| compound | system | theory | remark | core-level Cu 2p3/2 binding-energy shift (relative to the substrate's own line) [eV] | initial-state part of the Cu 2p3/2 shift (relative to the substrate's own line) [eV] | final-state (screening) part of the Cu 2p3/2 shift (relative to the substrate's own line) [eV] |
|---|---|---|---|---|---|---|
| pristine Cu<sub>2</sub>O(111) | surface Cu atom (bonded to O, and to Cl of the adsorbate; 0.7 Å below the adsorbate-free surface's top heavy atom) beside reacted SiH2Cl2 (split into ClH2Si (on Cu and O) and Cl (on Cu)), coverage 0.81 × 10¹⁴ cm⁻² | r2SCAN ΔSCF on r2SCAN+rVV10 geometries | its lab check passed, but had no case like this; another termination may be more stable; the surface is metastable, as it has a lower form; includes a rearrangement of the slab; other products may be lower; less sure for a transition metal in a compound | 0.33 | 0.08 | 0.25 |